Computed values

AgZn2O(BO3) (P21/c); DFT-r2SCAN; formation enthalpy: -1.60 eV/atom
Ruddlesden–Popper Sr4Ti3O10; r2SCAN+rVV10; formation enthalpy: -3.48 eV/atom
YbPtP (P-6m2); DFT-r2SCAN; formation enthalpy: -1.36 eV/atom
Pd8InTe2 (C2/m); DFT-r2SCAN; formation enthalpy: -0.37 eV/atom
post-perovskite CaPtO3; PBE0; formation enthalpy: -1.65 eV/atom
Sr2CdP2 (Cmc21); DFT-HSE06; formation enthalpy: -1.02 eV/atom
Ni3RhAl4 (P4/mmm); DFT-r2SCAN; formation enthalpy: -0.79 eV/atom
Pt5Ag (P4/mmm); DFT-r2SCAN; formation enthalpy: 0.01 eV/atom